DFT results

Q: What does LDA give for monoclinic SnNb₂O₆ (space group C2/c) (+4.5% biaxial (001) strain at constant perpendicular cell length)?
A: The computed smallest direct gap is 2.144 eV.

Task: estimate the r²SCAN result for monoclinic In₈AlGaP₆Bi₄ (space group C2) (fixed In₈AlGaP₆Sb₄ cell).
Answer: mean distance to the nearest neighbour 2.597 Å and mean distance from the Bi site to its 4 nearest neighbours 2.780 Å

Q: What does MACE-MPA-0 (machine-learned potential) give for tetragonal Ca₄PSe₂Cl (space group I4/mmm)?
A: The formation energy is -1.86 eV/atom.

Q: What does PBEsol give for RbNaIrF6 (space group P312)?
A: The bulk modulus is 22 GPa.

Task: estimate the GFN1-xTB (tight binding) result for h-BN (-3.6% [11̄00] uniaxial strain).
Answer: energy relative to the unstrained cell 30.11 meV/atom and uniaxial stress, positive in tension -29.32 GPa

Q: What does PBEsol give for orthorhombic SrMg₂Pt (space group Cmcm)?
A: The reflectance at 589 nm is 58.81 %, the refractive index at 589 nm is 1.731, the extinction coefficient at 589 nm is 3.058, the refractive index at 193 nm is 0.813 and the extinction coefficient at 193 nm is 1.209.

Q: What does r²SCAN give for monoclinic Rb₈SeSTe₂ (space group P2/m) (remark: doubtful)?
A: The hole mass (harmonic mean over directions) is 2.756 m_e.

Task: estimate the PET-OMat-S (machine-learned potential) result for trigonal V₂Co (space group P3̄m1) (remark: without LO-TO splitting).
Answer: highest zone-center phonon 280 cm-1

Task: estimate the PET-OMat-S (machine-learned potential) result for trigonal RbNiO₆I (space group P312).
Answer: volume 15.9 Å³/atom

Q: What does PET-MAD-S 1.6 (machine-learned potential) give for hexagonal Ti₆Sn₂As (space group P6̄2m)?
A: The elastic constant C44 is 64.42 GPa, the Poisson's ratio (Hill average) is 0.348, the longitudinal speed of sound in a polycrystal is 5.178 km/s, the transverse speed of sound in a polycrystal is 2.500 km/s and the elastic Debye temperature is 319.6 K.

Task: estimate the PBEsol result for orthorhombic Pt₃Fe₃Cu₂ (space group Cmmm).
Answer: magnetic moment 1.26 μB/atom

Task: estimate the r2SCAN+rVV10 result for tetragonal CuPbOS (space group P4/nmm).
Answer: density 6.485 g/cm³, mean distance to the nearest neighbour 2.262 Å, lattice constant a 3.615 Å, lattice constant c 12.49 Å and mean distance from the Pb site to its 4 nearest neighbours 2.244 Å

Q: What does PBEsol give for trigonal Mn₃Co₄Pt₃ (space group P3m1) (remark: doubtful: the run may have ended in a false, metastable or unconverged electronic or spin state)?
A: The density of states within about 0.2 eV of the Fermi level is 1.117 states/eV per atom, the spin polarisation near the Fermi level is -21.37 % and the largest spin moment on one atom is 1.871 μB.

Q: What does HSE06 give for Gd3AsO7 (space group C2221) (on the lattice of Gd3NbO7)?
A: The computed band gap is 3.73 eV.

Q: What does PBEsol give for tetragonal CuTiF₆ (space group I4/m)?
A: The density is 3.356 g/cm³, the mean distance to the nearest neighbour is 1.876 Å, the lattice constant a is 5.305 Å, the lattice constant c is 7.925 Å and the mean distance from the Ti site to its 6 nearest neighbours is 1.870 Å.

Task: estimate the MACE-MPA-0 (machine-learned potential) result for monoclinic Ta₃NiO₈ (space group Cm).
Answer: bulk modulus 153 GPa

Q: What does r²SCAN give for monoclinic Rb₂Au₂HfTe₄ (space group C2/m)?
A: The mean distance from the Au site to its 6 nearest neighbours is 2.856 Å.

Q: What does BEEF-vdW give for Mn2IrCo2PdGa2 (space group P-4m2) (-1.2% biaxial strain in the (001) plane)?
A: The density of states within about 0.2 eV of the Fermi level is 0.334 states/eV per atom, the spin polarisation near the Fermi level is 66.86 % and the largest spin moment on one atom is 3.302 μB.

Q: What does HSE06 give for trigonal Ba₃Nb₂TiO₉ (space group P3̄m1) (at 10 GPa)?
A: The computed band gap is 0.00 eV.

Task: estimate the PET-OMat-S (machine-learned potential) result for tetragonal IrAg₂Ni (space group I4/mmm).
Answer: bulk modulus 153 GPa

Q: What does LDA give for tetragonal BeMgO₂ (space group I4̄2d)?
A: The computed band gap is 4.93 eV.

Q: What does r²SCAN give for hexagonal La₃CuGeS₇ (space group P6₃) (fixed La₃CuPbS₇ cell)?
A: The hole mass (harmonic mean over directions) is 1.455 m_e.

Task: estimate the PBEsol+DMFT result for MoSn2S2Se4 (space group P3m1).
Answer: largest lasting moment of a d shell in the paramagnet 0.476 μB, largest instantaneous moment of a d shell 1.953 μB and mass enhancement of the quasiparticles 1.407

Task: estimate the DD-RSH-CAM result for Al6N5As (space group R3).
Answer: computed smallest direct gap 3.498 eV